Task: estimate the DFT-PBEsol result for zinc oxide (ZnO).
Answer: cell length a 3.237 Å and lattice parameter c 5.225 Å
In the lab, it shows a = 3.25, c = 5.2 Å.

Task: estimate the DFT (LDA) result for the (10-10) surface of SnGe (P63mc) (3.7 Å film, hydrogen-capped).
Answer: electron affinity 3.7 eV